Simulation summary

| Compound | Space group | Theory | Hole DOS effective mass [m0] | Effective valence band density of states (300 K) [per cm³] | Valence-band separation E_v1 − E_v2 [eV] |
|---|---|---|---|---|---|
| Hg2CdGeF6 | C2/m | r²SCAN+rVV10 | 6.4 | 4.1e+20 | 0.75 |